First-principles data

r2SCAN+rVV10 gives the reaction Al(CH3)2* → AlCH3* + CH3* (decomposition of an adsorbed fragment; the group's CH3 moves to a surface Ga atom that is bonded to its site, and its Al atom bonds to a surface Ga atom that is bonded to its site) at two bonded surface atoms (Ga-CH3 and Sb-Al(CH3)2) on otherwise clean GaSb(110) (1.58 nm² cell) (remark: the surface rearranged as it relaxed) a r(C-Ga), bond formed, in the product geometry of 1.99 Å and a Al-Ga distance in the product between the atoms that were meant to bond of 2.92 Å.